Simulation summary

| Crystal | Space group | Case | Functional | Remark | Result |
|---|---|---|---|---|---|
| CaIn2SnO6 | R3 | +1.5% biaxial strain in the (10-10) plane | r2SCAN | - | calculated smallest direct gap 2.360 eV |
| MoNiAl2 | Fm-3m | +2% biaxial strain in the (001) plane | HSE03 | doubtful | strain energy 8.477 meV atom⁻¹ |
| GaAuSe₂ | I-42d, no. 122 | - | PET-MAD-S 1.6 (machine-learned potential) | without LO-TO splitting | highest optical phonon frequency at Γ 236 cm-1 |
| FeGa2Si | P63/mmc | -3.6% biaxial strain in the (0001) plane | PET-OMat-S (machine-learned potential) | without LO-TO splitting | highest optical phonon frequency at Γ 440 cm-1 |
| AlGa₂B₂P₅ | R3m, no. 160 | - | HSE06 | - | cell volume per atom 16.8 Å³ per atom |
| palladium selenite (PdSeO₃) | P2₁/m, no. 11 | biaxially strained by -2.4% in the (001) plane | LDA | without LO-TO splitting | highest optical phonon frequency at Γ 629 cm-1 |
| ordered MgSiP₀.₅SbAs₀.₅ | C2, no. 5 | - | HSE06 | - | cell volume per atom 25.7 Å³ per atom |
| W2Ru6Al3Ga | I4mm | - | r2SCAN | - | ΔEf -0.47 eV atom⁻¹ |
| BaAuZn2 | R-3m | - | PBEsol | - | elastic constant C13 23.60 GPa; elastic constant C33 66.67 GPa; elastic constant C44 9.44 GPa; Drude ħω_p (rms average over x, y and z) 5.027 eV; intraband plasma energy for polarisation parallel to the basal plane 5.714 eV; c-axis Drude plasma frequency 3.240 eV |
| InAl₂Y₆Mg₃ | Immm, no. 71 | - | r2SCAN+SOC | - | average DOS within approximately ±0.4 eV of the Fermi level 0.575 states/eV per atom |
| AuCaF₅ | P-1, no. 2 | - | r2SCAN | without LO-TO splitting | highest optical phonon frequency at Γ 604 cm-1 |
| sodium hexafluoroniobate (NaNbF₆) | Fm-3m, no. 225 | - | HSE06 | - | ΔEf -3.29 eV atom⁻¹ |
| Be₂BaSb₂ | I4/mmm, no. 139 | - | MACE-MPA-0 (machine-learned potential) | - | bulk modulus B 56 GPa |
| CuRu₃ | Pmmm, no. 47 | - | r2SCAN | - | lowest zone-centre optic mode frequency (negative when imaginary) 129.4 cm-1; λep 0.848; mean free path of electrons at 300 K 2.782 nm |
| ordered KSe₀.₅S₀.₅ | P6₃mc, no. 186 | biaxially strained by +3% in the (0001) plane | LDA | - | strain energy 8.498 meV atom⁻¹; average in-plane normal stress (+ tensile, − compressive) 1.539 GPa |
| ordered ZnS₀.₅Te₀.₅ | P-4m2, no. 115 | uniaxially strained by +1.6% along [001] | Stillinger-Weber (force field) | - | strain energy 1.198 meV atom⁻¹; uniaxial normal stress (compression negative) 0.977 GPa |